Simulation summary

## magnesium molybdate [Cmcm], neutral Cu in an interstitial position, simulation box of 36 atoms
DFT (PBEsol) results
net spin moment of the cell: 1 μB
largest spin moment on one atom: 0.256 μB

## CuMgSb [Cmc21], substitutional Bi impurity at the Sb site, sublattice concentration 1/8
PET-MAD-S 1.6 (machine-learned potential) results
substitution energy: 0.6 eV

## titanium(II) bromide [C2/m]
HSE06+D3 results
calculated smallest direct gap: 0.691 eV

## AgIn4Y5 (110) [P4/mmm], 10.0-Å-thick slab
DFT (PBEsol) results
work function: 3.5 eV

## C4Mo2TiZr (010) [C2/m], 7.7-Å-thick slab
PET-OMat-S (machine-learned potential) results
surface energy: 2.7 J/m²

## BrCs5H4 (100) [C2/m], 13.2-Å-thick slab
PET-OMat-S (machine-learned potential) results
surface energy: 0.1 J/m²

## CdPb6ZnZr10 [P-31m]
DFT (PBEsol) results
volume: 22 Å³ per atom

## La3ScO6 [Amm2]
r2SCAN meta-GGA results
lattice constant a: 3.912 Å
lattice constant b: 9.437 Å
lattice constant c: 8.515 Å

## CdMgTe4Zn2 [Pm], neutral Zn monovacancy (site 1 of 2), simulation box of 32 atoms
DFT-LDA results
remark: doubtful: the moment doesn't fit the electron count, so bands are partly filled on this k-mesh
net spin moment of the cell: 0.630 μB
largest spin moment on one atom: 0.144 μB

## MoNTa [P4/nmm], substitutional Pt impurity at the Mo site, sublattice concentration 1/8
r²SCAN+SOC results
substitution energy: 1.0 eV

## NaZrS2 [R-3m]
HSE06 hybrid DFT results
calculated band gap: 0.0 eV

## pyrite platinum dinitride, substitutional Au impurity at the Pt site, sublattice concentration 1/8
PET-OMat-S (machine-learned potential) results
substitution energy: 2.3 eV

## CdHgTe2 [P3121], neutral Te monovacancy, 36-atom supercell, elemental reference states
r²SCAN+D3(BJ) results
formation energy: 1.4 eV

## AuInSb2 (11-20) [P3m1], 4.3-Å-thick slab
PBEsol+D3(BJ) results
calculated band gap: 0.0 eV

## InS3Si [C2/m]
rev-vdW-DF2 results
mean electron effective mass: 0.66 electron masses

## Mg2O4V [Fd-3m], substitutional Fe impurity at the vanadium site, sublattice concentration 1/4
HSE06 hybrid DFT results
remark: doubtful: it includes the strain energy of another functional's geometry
substitution energy: 2.8 eV

## ScRuPtSn [I-4m2], (100) surface, 10.7 Å film
DFT (PBEsol) results
calculated band gap: 0.0 eV

## La5NS4 (100) [R-3m], 13.6-Å-thick slab
DFT (PBEsol) results
density of states within about 0.2 eV of the Fermi level: 0.554 states/eV per atom

## HfSi2TaW2 [Fmm2]
DFT (PBEsol) results
density of states within about 0.4 eV of the Fermi level: 0.662 states/eV per atom

## CoInTi2 [C2/m]
WC results
density of states within about 0.2 eV of the Fermi level: 0.879 states/eV per atom

## AgBr6Cs2Cu [I4/mmm]
r2SCAN meta-GGA results
lattice constant a: 7.503 Å
lattice constant c: 11.41 Å

## Ga8As3Sb5 [P1], Bi substituting for Sb (site 5 of 5), 1 in 10
DFT (PBEsol) results
density of states within about 0.4 eV of the Fermi level: 0.056 states/eV per atom

## Ga3N2P [Imm2], (100) surface, 10.2 Å film
r²SCAN+D3(BJ) results
electron affinity: 3.8 eV

## Br5Fr4Rb (010) [Immm], 3.6-Å-thick slab
HSE06 hybrid DFT results
ionization potential: 6.2 eV

## Al4Ni3Ru2Ti [P4mm]
DFT (PBEsol) results
formation energy: -0.7 eV per atom

## Cu4GeMg2S5Se3Si [Cm]
r2SCAN meta-GGA results
formation energy: -0.7 eV per atom

## LaN2OTa [Pmc21]
r²SCAN+D3(BJ) results
mean electron effective mass: 0.49 electron masses

## Co2La6Rh (11-20) [P-31m], 7.0-Å-thick slab
HSE06 hybrid DFT results
density of states within about 0.2 eV of the Fermi level: 0.924 states/eV per atom

## MoO5P [P4/n], substitutional N impurity at the O site (1-fold site), N doping level: 10%
DFT (PBEsol) results
net spin moment of the cell: 1 μB
largest spin moment on one atom: 0.761 μB

## AlAs2In4Sb3 [Imm2]
DFT (PBEsol) results
elastic Debye temperature: 222.3 K

## NbCrPt14 [P-1]
MACE-MPA-0 (machine-learned potential) results
transverse speed of sound in a polycrystal: 1.972 km/s
elastic Debye temperature: 264.5 K

## Ga4P3Sb [I-42m], substitutional S impurity at the P site (site 2 of 2), sublattice concentration 1/12
r2SCAN meta-GGA results
calculated widest gap near the Fermi level: 1.250 eV
calculated gap between filled and empty levels: 0.000 eV